Calculated properties

the reaction SiCl2OCH(CH3)2* → CH3CH(CH3)O* + SiCl2* on Si-terminated C49-TiSi2(021) (axes a < c < b); rev-vdW-DF2; length of the breaking O-Si bond in the transition state: 2.36 angstrom; TS imaginary mode frequency with a frozen slab (absolute value): 105 cm-1; total net Bader charge of the adsorbed species in the TS geometry: -0.92 e; ZPE correction to the forward barrier: -0.05 eV
SiH₃OCH₃(a) → CH₃O(a) + SiH₃(a) at the Si-terminated TaSi₂(10-12) surface; rev-vdW-DF2; length of the breaking O-Si bond in the transition state: 2.45 angstrom; TS imaginary mode frequency with a frozen slab (absolute value): 29 cm-1; total net Bader charge of the adsorbed species in the TS geometry: -1.16 e; ZPE correction to the forward barrier: -0.02 eV
the reaction SiH2OC(CH3)(CHC(CH3)(O))* → acac* + SiH2* on Si-terminated MnP-type RhSi(011) (axes b < a < c), acac: acetylacetonate; rev-vdW-DF2; length of the breaking O-Si bond in the transition state: 2.08 angstrom; TS imaginary mode frequency with a frozen slab (absolute value): 136 cm-1; total net Bader charge of the adsorbed species in the TS geometry: -0.56 e; ZPE correction to the forward barrier: -0.07 eV
the reaction SiHOH* → OH* + SiH* on Ru/Si-terminated CsCl-type RuSi(110); rev-vdW-DF2; length of the breaking O-Si bond in the transition state: 2.25 angstrom; TS imaginary mode frequency with a frozen slab (absolute value): 188 cm-1; total net Bader charge of the adsorbed species in the TS geometry: -0.15 e; ZPE correction to the forward barrier: -0.01 eV